First-principles data

crystal, symmetry, method, computed band-gap energy (incl. SOC) [eV]
K4Na3AgCl8, R-3m, HSE06, 4.96
NbAuZnAl intermetallic, Pmmm, r2SCAN, 0.00
Fe2Pd8Pt intermetallic, C2/m, r2SCAN, 0.00
TaNiPt6 intermetallic, Fmmm, r2SCAN, 0.00